{"compound": "AuCoMoTi", "space_group": "#99", "system": "biaxial ε∥ = +1.6%, (001) plane", "method": "GGA-PBE", "unit cell dimension a [angstrom]": 3.217, "lattice constant c [angstrom]": 5.883, "density [g/cm³]": 10.90, "average nearest-neighbor distance [angstrom]": 2.638, "distance from gold to the closest atom in its first coordination shell [angstrom]": 2.738, "maximum first-shell Au–neighbour separation r_max [angstrom]": 3.217}
{"compound": "InBNP", "space_group": "#156", "method": "GGA-PBEsol", "remark": "without LO-TO splitting", "highest-frequency Γ mode without LO–TO splitting [cm-1]": 928}
{"compound": "MgKAs", "space_group": "#129", "system": "biaxial ε∥ = +1.5%, (100) plane", "method": "GGA-PBE", "lowest optical-branch frequency at the BZ center (negative for an imaginary mode) [cm-1]": 94.45}
{"compound": "GaAlN2", "space_group": "P3m1", "system": "-1.5% uniaxial strain along [1-100]", "method": "GGA-PBE", "remark": "without LO-TO splitting", "highest-frequency Γ mode without LO–TO splitting [cm-1]": 702}